First-principles data

CaHgBr₂ (calcium mercury bromide) in #166, (112̄0) slab, 10.4 Å thick / HSE12s+SOC (remark: doubtful: the result may owe much to the strain of another method's geometry) / calculated band gap 2.72 eV